First-principles data

a free-standing (-111) film of 6 cation layers cut from monoclinic (P21/c) HfO2, bare, doped with 2 Sc for Hf and 1 O vacancy per 44 Å² cell, dopants in the second cation layer by r2SCAN on r2SCAN+rVV10 geometries (remark: the same calculation in r2SCAN+rVV10 missed its lab check; includes a move of the O vacancy to the surface) => segregation energy from the film's middle (negative if favorable) -0.316 eV per Sc